DFT results

zinc-blende indium monophosphide, Se_{P}–Va_{P}, charge +1, spin 1/2, about C1 symmetry, nucleus: In with 3 P at 2.56 to 2.62 Å and 1 In at 3.29 Å, 4.1 Å from the atom with the most spin | hybrid DFT (HSE06) (remark: this charge is never the stable one; the isotropic part lacks core polarization) | smallest-magnitude principal value of the ¹¹⁵In hyperfine tensor: 1424 MHz | principal ¹¹⁵In hyperfine coupling constant of intermediate magnitude: 1432 MHz | largest-magnitude principal value of the ¹¹⁵In hyperfine tensor: 1594 MHz